Computed values

HSE06 gives SbFeO3 (space group Pnma) (remark: not the ground state) a maximum local spin moment of 4.213 μ_B. SevenNet-l3i5 (machine-learned potential) predicts that InGa3N3Sb (space group Cm) (+2.4% biaxial strain in the (001) plane) has a strain energy of 3.168 meV atom⁻¹ and a half-trace of the in-plane stress tensor (compression negative) of 1.055 GPa. r2SCAN gives FeLa2BaS5 (space group I4/mcm) (spins alternating (101) planes) a density of 4.813 g/cm³ and an average nearest-neighbor distance ⟨d_NN⟩ of 2.607 Å. optB88-vdW gives As2S2Te (space group R3m) a mean atomic volume of 23.9 A^3/atom. PBEsol predicts that Na2HgSnSSe3 (space group Cm) has a modulus of rigidity (Hill average) of 7.85 GPa, a Hill-averaged Young's modulus of 21.48 GPa, a Poisson's ratio (Hill) of 0.368, a polycrystalline longitudinal sound velocity of 2.762 km/s and a transverse sound velocity v_t of the polycrystalline aggregate of 1.261 km/s. PBE+U gives Mn4V3SrO12 (space group R-3) a mean atomic volume of 10.9 A^3/atom. PBEsol gives GaAlTi6N2 (space group Amm2) a N(E) within ~0.2 eV of E_F of 0.602 states/eV per atom. r2SCAN predicts that GaB4AsSb4 (space group R3m) has a mean atomic volume of 19.1 A^3/atom. rev-vdW-DF2 gives InAlCr2Se6 (space group Cm) (spins ferromagnetic) a mean atomic volume of 23.0 A^3/atom. PBEsol gives SbGaO3 (space group Pm-3m) a min. optical phonon freq. at Γ (imag. as negative) of -279.1 cm^-1 and a double refraction (n_e − n_o) of 0.000. HSE06 gives Ti3PbO7 (space group P21/m) (+3% uniaxial strain along [010], other dimensions held) a theoretical electronic band gap of 3.37 eV. PBEsol gives Ni2RhW (space group I4/mmm) (-1% biaxial strain in the (100) plane) (remark: doubtful: the average over energy may be far from the value at the Fermi level itself, and can even change the other way) a N(E) within ~0.2 eV of E_F of 0.704 states/eV per atom. r2SCAN+rVV10 predicts that Ni2PdLa3 (space group P4/mmm) has a N(E) within ~0.2 eV of E_F of 0.807 states/eV per atom. PBEsol predicts that SnPtCd2 (space group Cmc21) has a N(E) within ~0.2 eV of E_F of 0.351 states/eV per atom. MVS predicts that Ca3OTe2 (space group P-3m1) has a reciprocal of the direction-averaged inverse hole effective mass of 0.402 m_0. PBEsol gives Mo5C3 (space group I4/mcm) (at 4 GPa) a N(E) within ~0.4 eV of E_F of 0.552 states/eV per atom.